Calculated properties

Formula; Symmetry; Case; Functional; Result
Al2RhIr; P4/mmm; under biaxial strain of +2% in the (001) plane, other dimensions fixed; PET-OMat-S (machine-learned potential); softest optical mode frequency at q = 0 (negative if unstable) 108.8 cm-1
HfBaSe2; R3m; -; WC; calculated energy band gap 0.00 eV
ZrHf2GeO8; P2/m; -0.5% (001) biaxial strain; r2SCAN; "maximum distance from Zr to its first-shell neighbors 2.118 Å; strain along the (001) plane normal 0.594 %"
ordered TaWSe3.5Te0.5; P1; ε_[001] = +2.4%, uniaxial; r2SCAN+D3(BJ); "a-axis length 3.388 Å; unit cell dimension b 6.021 Å; unit-cell edge length c 13.51 Å; crystal density 8.784 g/cc; mean NN distance 2.574 Å; minimum distance from Se to its nearest neighbors 2.545 Å"